Simulation summary

silicon, complex formed by substitutional nitrogen and substitutional gold, charge +1, Cs symmetry, local vibrational mode: the 2nd highest of 2 by HSE06 at r²SCAN's lattice => harmonic frequency calculated in the 64-atom host supercell with one k-point 653 cm^-1
alpha-quartz silica, complex formed by a substitutional nitrogen impurity at the oxygen site and a substitutional magnesium impurity at the silicon site, charge +1, C1 symmetry, local vibrational mode: the only one, mainly a stretch of O-N by r2SCAN (remark: its lab check passed, but had no case like this) => harmonic frequency 1448 cm^-1, harmonic vibrational frequency with the defect's ¹⁴N replaced by ¹⁵N 1421 cm^-1, harmonic wavenumber after ¹⁶O → ¹⁸O isotopic substitution of one oxygen atom 1.26 Å from the defect's nitrogen 1413 cm^-1